| Crystal | Case | Functional | Remark | Result |
|---|---|---|---|---|
| amorphous As2Se3 network | reaction As-As + HF → As-F + H-As of one molecule with one As-As bond, d(As–As) = 2.51 Å for a single typical bond, attacked As: 2 Se, 1 As, leaving As: 2 Se, 1 As, at 94/101° to the bond | r²SCAN+rVV10 | barely checked against measurements; a learned potential made the glass; probably about 0.2 eV too low, to judge by coupled cluster on molecules; the highest of 3 saddles; a higher saddle may lie on the way | ETS (vs. free gas + empty glass) 1.48 eV; barrier height from the molecule's lowest-energy configuration adjacent to the bond 1.78 eV |
| α-cristobalite SiO2(101) with 4.9 NH2 per nm² | etch step (*O)3Si(NH2) + HCl(g) → (*O)3SiCl + NH3(g) (HCl replacing NH2), 1.63 nm² cell | rev-vdW-DF2//r²SCAN+rVV10 | r2SCAN+rVV10 missed its lab check on barriers; a higher saddle may lie on the way; a lower path may exist; the saddle covers only a later part of the step; the surface is metastable, as it has a lower form | relative TS energy (separated reactants = 0) 0.54 eV |